Simulation summary

Mn5MoV4(110) slab (P4/mmm), slab thickness = 6.0 Å
functional: r²SCAN+rVV10
remark: doubtful
DOS near E_F (about ±0.2 eV): 0.896 states/eV per atom
degree of spin polarisation around E_F: -11.63 %
highest spin magnetic moment among all atomic sites: 3.222 μ_B

Ir4Ni (R-3m)
functional: GGA-PBEsol
DOS near E_F (about ±0.2 eV): 1.207 states/eV per atom